DFT results

Q: What does DFT (r2SCAN) give for Fe7Sn (I4/mmm)?
A: The electronic density of states near the Fermi level (within about 0.2 eV) is 0.504 states/eV per atom, the spin polarization near the Fermi level is -34.87 %, the highest spin magnetic moment among all atomic sites is 2.768 Bohr magnetons and the μ_orb of the most magnetic element is 0.058 Bohr magnetons.

Task: estimate the hybrid DFT (HSE06) result for tetragonal Ru₈Si (No. 139).
Answer: electronic density of states near the Fermi level (within about 0.2 eV) 0.615 states/eV per atom

Q: What does WC give for rhombohedral La₄Zn₂Al (No. 166)?
A: The electronic density of states near the Fermi level (within about 0.2 eV) is 1.098 states/eV per atom.

Task: estimate the DFT (r2SCAN) result for hexagonal manganese diboride (No. 191) (keeping the NbB₂ lattice).
Answer: electronic density of states near the Fermi level (within about 0.2 eV) 0.465 states/eV per atom, Fermi velocity averaged over the Fermi surface 4.224 10⁵ m/s, spin polarization near the Fermi level 47.18 %, G_H 69.71 GPa, isotropic Young's modulus in the Voigt–Reuss–Hill (VRH) scheme 152.8 GPa and C11 297.4 GPa

Task: estimate the hybrid DFT (HSE06) result for tetragonal ZrHg₂Sb (No. 119) ((001) in-plane biaxial strain of -2.4%).
Answer: electronic density of states near the Fermi level (within about 0.2 eV) 0.327 states/eV per atom, Fermi velocity averaged over the Fermi surface 6.374 10⁵ m/s, strain energy 14.33 meV per atom and mean in-plane stress (negative in compression) -4.318 GPa

Q: What does DFT (r2SCAN) give for rhombohedral RuCo₃Ag (No. 160)?
A: The electronic density of states near the Fermi level (within about 0.2 eV) is 0.774 states/eV per atom, the spin polarization near the Fermi level is -34.03 % and the highest spin magnetic moment among all atomic sites is 2.024 Bohr magnetons.

Q: What does OFR2 give for hexagonal MgVN₂ (No. 194) (keeping the MgMoN₂ lattice)?
A: The electronic density of states near the Fermi level (within about 0.2 eV) is 0.226 states/eV per atom, the spin polarization near the Fermi level is -67.50 % and the highest spin magnetic moment among all atomic sites is 0.846 Bohr magnetons.

Q: What does vdW-DF-C09 give for rhombohedral PtTe (No. 166) (shear strain of +2.25% between the [112̄0] and [11̄00] directions)?
A: The electronic density of states near the Fermi level (within about 0.2 eV) is 0.465 states/eV per atom and the Fermi velocity averaged over the Fermi surface is 8.022 10⁵ m/s.